[r²SCAN+rVV10] monoclinic InBiTeS2 in P2_1/m, no. 11: bulk modulus = 31 GPa
[DFT-r2SCAN] Sc2Rh4InAl in P4/mmm: volume = 16 Å³ per atom
[DFT-r2SCAN] orthorhombic RhNiCo2 in Pmma, no. 51: resistivity times mean free path along worst axis = 8.00 ×10⁻¹⁶ Ω m², spin polarisation of current = 34 %
[DFT-r2SCAN] ScRhZn4 in F-43m: gap slope with pressure = 12.5 meV/GPa, calculated gap slope with log volume = -1.66 eV, calculated least direct gap slope with log volume = -0.80 eV, hydrostatic bulk modulus = 133 GPa
[r²SCAN+U] orthorhombic NiLi5F8 in Cmmm, no. 65: calculated band gap = 1.4 eV
[DFT-r2SCAN] orthorhombic Pr4O8PCl in Pmn2_1, no. 31: electrons per atom (filled shells, Cl 3p) = 5.6, band centre from the valence band top (filled shells, Cl 3p) = -1.49 eV
[r²SCAN+rVV10] orthorhombic Gd3LaO4Br4 in Amm2, no. 38: mean Bader basin volume (La) = 19.1 Å³, mean Bader basin volume (Gd) = 15.7 Å³, mean Bader basin volume (O) = 12.3 Å³, mean Bader basin volume (Br) = 32.7 Å³
[r²SCAN+rVV10] Ga2Te2BrCl in Cm: calculated least direct gap = 1.58 eV, calculated band gap with spin-orbit coupling = 1.15 eV
[DFT-r2SCAN] Yb2SnGe2 in P4/mbm: absorption of a small sphere in water (400 to 700 nm) = 16 μm²/μm³, absorption of a small sphere in water (700 to 1350 nm) = 5.1 μm²/μm³
[DFT-r2SCAN] cubic Ca2Ba in Fd-3m, no. 227: energy of formation = 0.0 eV per atom
[r²SCAN+rVV10 shifted to the HSE06 gap] triclinic CuP10 in P-1, no. 2: refractive index at long wavelengths = 3.14, electronic permittivity = 9.86, refractive index at 589 nm = 3.66, birefringence at long wavelengths = 0.387, birefringence at 589 nm = 0.706, onset of direct absorption at 1 per μm = 2.01 eV
[r²SCAN+rVV10 shifted to the HSE06 gap] monoclinic Tl2KCl4 in C2/m, no. 12: refractive index at long wavelengths = 1.86, electronic permittivity = 3.45, refractive index at 589 nm = 1.92, birefringence at long wavelengths = 0.038, birefringence at 589 nm = 0.046, onset of direct absorption at 1 per μm = 2.86 eV
[DFT-r2SCAN] Ta4WGeB2 in I4/mcm: interband ε2 (0.5 eV) = 56, interband ε2 (0.75 eV) = 50, interband ε2 (1 eV) = 38, interband ε2 (1.25 eV) = 31, interband ε2 (1.5 eV) = 25, interband ε2 (2 eV) = 21
[DFT-r2SCAN] trigonal Au2Ag3La4 in P-3m1, no. 164: electrons per atom (filled shells, La 5d) = 2.4, band centre from the Fermi level (filled shells, La 5d) = -2.03 eV, electrons per atom (filled shells, La 4f) = 0.2, band centre from the Fermi level (filled shells, La 4f) = -1.99 eV, electrons per atom (filled shells, Ag 4d) = 9.8, band centre from the Fermi level (filled shells, Ag 4d) = -4.84 eV
[DFT-r2SCAN] hexagonal CuSe in P6_3mc, no. 186: resistivity times mean free path along worst axis = 11.7 ×10⁻¹⁶ Ω m²
[DFT-r2SCAN] monoclinic MoCoKS3 in P2_1/m, no. 11: volume = 21 Å³ per atom
[r²SCAN+rVV10] tetragonal Ag2K3Br7 in I4/mmm, no. 139: reflectance (450 nm) = 2 %, reflectance (550 nm) = 4 %, reflectance (633 nm) = 25 %, reflectance (650 nm) = 28 %
[r²SCAN+rVV10] tetragonal B5H9 in I4mm, no. 107: electron density of states mass = 1.4 m_e, effective density of conduction states at 300 K = 4.4e+19 per cm³, distance to the next conduction band = 0.99 eV, hole mass = 3.4 m_e, hole density of states mass = 5.9 m_e, effective density of valence states at 300 K = 3.6e+20 per cm³
[DFT-r2SCAN] tetragonal Ni4ZrP2 in P4_2/mnm, no. 136: resistivity times mean free path along worst axis = 12.7 ×10⁻¹⁶ Ω m²
[DFT-r2SCAN] orthorhombic IrBi3O7 in Cmcm, no. 63: elastic constant (C44) = 75.4 GPa, elastic constant (C55) = 66.0 GPa, elastic constant (C66) = 61.9 GPa
[DFT-r2SCAN] orthorhombic Al3Y3Ge2 in Cmcm, no. 63: resistivity times mean free path along worst axis = 28.8 ×10⁻¹⁶ Ω m²
[DFT-r2SCAN] Hf3VPd12 in P4/mmm: plasma frequency = 2.97 eV, rms Fermi velocity = 5.42 ×10⁵ m/s, resistivity times mean free path = 38.1 ×10⁻¹⁶ Ω m², lowest plasma frequency = 2.48 eV, highest plasma frequency = 3.19 eV, resistivity times mean free path along best axis = 32.4 ×10⁻¹⁶ Ω m²
[DFT-r2SCAN] Ca2YZn6 in P6/mmm: interband ε2 (0.5 eV) = 62, interband ε2 (0.75 eV) = 42, interband ε2 (1 eV) = 32, interband ε2 (1.25 eV) = 24, interband ε2 (1.5 eV) = 15, interband ε2 (2 eV) = 7.4
[r²SCAN+rVV10 shifted to the HSE06 gap] orthorhombic AuZnCsS2 in Cmme, no. 67: refractive index at 589 nm (along a) = 2.59, refractive index at 589 nm (along b) = 2.26, refractive index at 589 nm (along c) = 2.47
[DFT-r2SCAN] monoclinic Y8P3S4 in C2/m, no. 12: nearest neighbours (Y–P) = 2.75 Å, nearest neighbours (Y–S) = 2.75 Å
[DFT-r2SCAN] tetragonal ordered HfIn0.5Al0.5 in P4/mmm, no. 123: electrons per atom (filled shells, Hf 5d) = 3.1, band centre from the Fermi level (filled shells, Hf 5d) = -1.87 eV, electrons per atom (filled shells, In 5s) = 1.0, band centre from the Fermi level (filled shells, In 5s) = -6.57 eV, electrons per atom (filled shells, In 5p) = 2.3, band centre from the Fermi level (filled shells, In 5p) = -3.18 eV
[DFT-r2SCAN] NaSr3TaO6 in R-3c: elastic constant (C11) = 177 GPa, elastic constant (C12) = 76.1 GPa, elastic constant (C13) = 52.7 GPa, elastic constant (C33) = 198 GPa, elastic constant (C44) = 58.7 GPa, elastic constant (C14) = 0.5 GPa
[DFT-r2SCAN] Sc5SnSi2 in I4/mcm: volume = 21 Å³ per atom
[DFT-r2SCAN] cubic AlAg2Y in Fm-3m, no. 225: states at the Fermi level = 0.34 per eV per atom
[DFT-r2SCAN] tetragonal Rh2SrGeAs in I4mm, no. 107: electrons per atom (filled shells, As 4s) = 1.6, band centre from the Fermi level (filled shells, As 4s) = -12.16 eV, electrons per atom (filled shells, As 4p) = 3.7, band centre from the Fermi level (filled shells, As 4p) = -4.39 eV
[DFT-r2SCAN] tetragonal MgNaP in P4/nmm, no. 129: energy of formation = -0.8 eV per atom
[DFT-r2SCAN] orthorhombic RuSbTe in Pmn2_1, no. 31: mean Bader charge (Ru) = -0.28 e, mean Bader charge (Sb) = 0.31 e, mean Bader charge (Te) = -0.04 e